DFT results

1. Si₂N₂O in Cmc2₁, orthorhombic, (010)-oriented surface, 8.3 Å film: PBEsol (remark: doubtful: it includes the strain energy of another functional's geometry) surface formation energy 2.2 J m-2
2. AlB2-type HfB₂ in P6/mmm, hexagonal, (112̄0)-oriented surface, 6.3 Å film: r2SCAN surface formation energy 3.7 J m-2
3. scandium ruthenium germanide (ScRuGe) in P6̄2m, hexagonal, (101̄0)-oriented surface, 5.9 Å film: PET-OMAD-S (machine-learned potential) surface formation energy 2.1 J m-2
4. platinum nickel silicide (PtNiSi₂) in Pmc2₁, orthorhombic, (010)-oriented surface, 5.8 Å film: PBEsol surface formation energy 2.3 J m-2
5. Al₂Ru intermetallic in Fm3̄m, cubic, (110)-oriented surface, 10.2 Å film: PBEsol (remark: doubtful: it includes the strain energy of another functional's geometry) surface formation energy 1.6 J m-2
6. Ru2PSb in Pmn21, (100) surface, 7.9 Å film: PBE surface formation energy 1.2 J m-2
7. Cu, (001)-oriented surface, 7.1 Å film: PET-OMat-S (machine-learned potential) surface formation energy 1.6 J m-2; vs measured: Cu (Fm-3m): mean surface energy 1.65 J/m²
8. tantalum niobium phosphide (TaNbP₂) in Imm2, orthorhombic, (100)-oriented surface, 6.6 Å film: PET-OMat-S (machine-learned potential) surface formation energy 2.5 J m-2
9. calcium palladium germanide (CaPd₂Ge₂) in I4/mmm, tetragonal, (100)-oriented surface, 6.4 Å film: r2SCAN surface formation energy 1.1 J m-2
10. monoclinic Cr₃S₄, (001)-oriented surface, 10.8 Å film: PET-OMat-S (machine-learned potential) surface formation energy 1.2 J m-2
11. TiSi in Cmmm, (010) surface, 4.1 Å film: revPBE surface formation energy 1.0 J m-2
12. InAlPAs in Pm, monoclinic, (010)-oriented surface, 10.2 Å film: PBE (remark: doubtful: it includes the strain energy of another functional's geometry) surface formation energy 0.6 J m-2
13. wurtzite HgSe, (112̄0)-oriented surface, 6.5 Å film: PET-MAD-S 1.6 (machine-learned potential) surface formation energy 0.2 J m-2
14. barium strontium oxide (BaSrO₂) in R3̄m, rhombohedral, (112̄0)-oriented surface, 5.7 Å film: PET-OMat-S+D3(BJ) (machine-learned potential) surface formation energy 1.3 J m-2
15. Co₂Pd intermetallic in Immm, orthorhombic, (001)-oriented surface, 15.8 Å film: MEAM (force field) surface formation energy 2.1 J m-2
16. Ta₃GeSi₅ in C2, monoclinic, (001)-oriented surface, 6.6 Å film: PBEsol surface formation energy 2.6 J m-2
17. monoclinic NaOH in P2₁/m, monoclinic, (010)-oriented surface, 10.1 Å film: PBE+D3(BJ) (remark: doubtful: it includes the strain energy of another functional's geometry) surface formation energy 0.6 J m-2
18. orthorhombic MoB, (001)-oriented surface, 7.7 Å film: LDA surface formation energy 4.1 J m-2
19. CrB-type ScSi in Cmcm, (001) surface, 7.3 Å film: PBEsol surface formation energy 1.6 J m-2
20. In₂PSb in P3m1, trigonal, (112̄0)-oriented surface, 6.6 Å film: RPBE (remark: doubtful: it includes the strain energy of another functional's geometry) surface formation energy 0.3 J m-2
21. Ga₃AlAs₂P₂ in Cm, monoclinic, (010)-oriented surface, 7.9 Å film: r2SCAN surface formation energy 0.8 J m-2
22. rubidium potassium chloride (RbKCl₂) in P4/mmm, tetragonal, (110)-oriented surface, 6.3 Å film: LDA surface formation energy 0.2 J m-2
23. Cr₂PAs in Pmn2₁, orthorhombic, (100)-oriented surface, 6.2 Å film: PBE (remark: doubtful: it includes the strain energy of another functional's geometry) surface formation energy 1.8 J m-2
24. PdSn₄ intermetallic in Ccce, orthorhombic, (110)-oriented surface, 5.6 Å film: r2SCAN surface formation energy 0.5 J m-2